Calculated properties

- Sc2MgO4 (#160): GGA-PBEsol formation energy -3.30 eV/atom